Task: estimate the ωB97M-V/C-PCM//B3LYP-D4 result for Si(SiH₃)₃-Cl + HF₂⁻ (Si-Cl cleavage in water, cluster model of halogen-etched Si) (2 additional explicit water molecules, 1 M etchant, associative mechanism) (remark: this method missed its lab check; no saddle was found, so a constrained structure stands in for it).
Answer: G(TS2) − G(separated reactants) for the Si–Cl bond-breaking step at 25 °C -18.1 kJ mol⁻¹